DFT results

1. AgPS [Pnma]: SevenNet-0 (machine-learned potential) average volume per atom 21.9 A^3/atom
2. TaVCN [P-6m2]: BEEF-vdW average volume per atom 11.8 A^3/atom